Formula & Method & Result \\
\hline
N_ad on Ni(111) & rev-vdW-DF2 & shortest interfacial N–Ni bond, adsorbate N to surface Ni 1.75 Å \\
CH3NCH2 adsorbed on Ni-terminated δ-Ni2Si(100) (axes b < a < c) & rev-vdW-DF2 & shortest interfacial N–Ni bond, adsorbate N to surface Ni 1.93 Å; max. C-H bond length (adsorbate) 1.10 Å; max. C-N bond length (adsorbate) 1.47 Å \\